Simulation summary

monoclinic ordered Hf0.5Zr0.5SnS4 in Pm by r2SCAN+D3(BJ) → directional harmonic mean hole mass ⟨1/m_h*⟩⁻¹ 0.794 m_0
ScIn2GaO6 in R3, neutral In vacancy (site 1 of 2), 40-atom cell by PBEsol → average outward breathing displacement of the defect's nearest neighbours 0.186 Å, maximum atomic displacement in the host lattice 0.376 Å